First-principles data

ZrSSe, sheet / HSE / computed smallest direct gap: 1.376 eV
strontium lead titanium oxide SrPbTi2O6 (space group #123) / GGA-PBEsol / computed smallest direct gap: 1.967 eV
indium gallium aluminum phosphide InGaAlP3 (space group #44) / GGA-PBEsol / computed smallest direct gap: 1.420 eV
ordered In0.625Al0.375N (space group #1) / vdW-DF2 / computed smallest direct gap: 1.129 eV